| formula | space group | method | result |
|---|---|---|---|
| strontium gallium tantalate | I4/m | r²SCAN | density ρ 7.07 g/cc; E$_{hull}$ (compound itself excluded from the hull) -35 meV atom⁻¹; cohesive energy 6.19 eV per atom |
| MnAl2 | I4/mmm | r²SCAN | density ρ 4.27 g/cc; cohesive energy 3.69 eV per atom |
| GdMg$_{11}$FeSi$_{11}$O$_{36}$ | P1 | r²SCAN | density ρ 4.47 g/cc; E$_{hull}$ (compound itself excluded from the hull) 273 meV atom⁻¹; cohesive energy 5.79 eV per atom |
| silver tetrachloroaluminate | Cmmm | r²SCAN | density ρ 3.35 g/cc; E$_{hull}$ (compound itself excluded from the hull) 102 meV atom⁻¹; cohesive energy 3.27 eV per atom |